Computed values

Formula & Case & Functional & Remark & Vertical ionization energy from occupied level 16 (counted from the HOMO, degenerate levels as one) [eV] & Vertical ionization energy from occupied level 17 (counted from the HOMO, degenerate levels as one) [eV] & Vertical ionization energy from occupied level 18 (counted from the HOMO, degenerate levels as one) [eV] & Vertical ionization energy from occupied level 19 (counted from the HOMO, degenerate levels as one) [eV] & Vertical ionization energy from occupied level 20 (counted from the HOMO, degenerate levels as one) [eV] & Vertical ionization energy from occupied level 21 (counted from the HOMO, degenerate levels as one) [eV] \\
\hline
gaseous SiMe3(CH2Ph) & name: (benzyl)trimethylsilane & G0W0@ωB97X-D3(BJ)//ωB97X-D3(BJ) & not checked against measurements & 21.5 & 22.0 & 22.9 & 23.3 & 24.0 & 26.3 \\